Compound  Space group  Theory  Formation energy [eV/atom]
tetragonal Li3ZnSc8Ni4 intermetallic  I4/mmm  GAM  -0.13